DFT results

Compound  Symmetry  Theory  Crystallographic density D_x [g/cc]  Formation energy ΔE_cp relative to the most competing phases [meV per atom]  Atomization energy per atom [eV atom⁻¹]
CsMg(BF4)3  R-3c, rhombohedral  r²SCAN  2.88  3  5.13
ZnGa2TiO6  I212121, orthorhombic  r²SCAN  5.38  49  5.25